Calculated properties

BaMg2As2 (10-11) deposited on Ag3AsSe3 (11-20) by r2SCAN+rVV10 => ideal work of separation 0.793 J/m^2, shortest interfacial contact distance 2.53 Å, interface dipole Δ -1.28 eV